Task: estimate the PBEsol result for orthorhombic In3 P2 Sb1 (#44).
Answer: elastic Debye temperature 251.7 K